DFT results

When O diffusion along the [1-210] symmetric tilt boundary with a (10-12) boundary plane in hcp Ti is calculated with RPBE (remark: the same calculation in r2SCAN missed its lab check), the substitutional oxygen energy relative to the most stable oxygen state there is 1.84 eV. We ran PBEsol on O atom migration along the coincidence-matched Rh(111)/TiN(111) heterointerface with N-terminated TiN (16:13 heterointerface supercell, azimuthal angle 13.9°, misfit strain of -0.4% and -0.4% accommodated in TiN) (remark: the same calculation in r2SCAN missed its lab check; an idealized interface) and found that its substitutional oxygen energy relative to the most stable oxygen state there is 0.00 eV. When O interface diffusion at the Cu(111) ∥ Ru(0001) CSL interface (13:12 coincidence cell, rotation angle 16.1°, Ru strained by -2.7% and -2.7%) is calculated with PBEsol (remark: the same calculation in r2SCAN missed its lab check; an idealized interface; metastable, as the host can rebuild around the defect), the substitutional oxygen energy relative to the most stable oxygen state there is 0.34 eV.